- TaNb$_{3}$Co$_{2}$Ni$_{2}$ in I4mm, (1,1) superlattice: LDA calculated band gap 0.0 eV
- YOs$_{2}$ in Fd-3m: HISS calculated band gap 0.0 eV; vs measured: YOs2 (C14, P63/mmc): band gap = 0 eV (a metal, no gap)
- ZnSnO$_{3}$, 2D slab, 2L, θ = 0°, O aligned over a deeper O atom: HSE12s calculated band gap 0.4 eV
- Au3GaTe4 in I-42m: PBEsol calculated band gap 0.0 eV
- Ba3PtPd4Au4 in C2/m, 1 + 1 superlattice: MS1 calculated band gap 0.0 eV
- Rb$_{2}$Pb$_{2}$AsBi in P3m1: vdW-DF (remark: doubtful) calculated band gap 0.3 eV
- LiCuSiS$_{3}$ in P1, (1,1) superlattice: HSE06 calculated band gap 3.0 eV
- Fe$_{3}$Co$_{2}$Ir$_{2}$Cu in P4mm, (1,1) superlattice: WC calculated band gap 0.0 eV